r2SCAN+rVV10 run on B₂NP in P-4m2 finished: calculated direct band gap = 0.655 eV
PBEsol run on Li₂PtF₆ (lithium hexafluoroplatinate(IV)) in P4₂/mnm, +1% (001) biaxial strain (remark: without LO-TO splitting) finished: ω_max(Γ) = 624 1/cm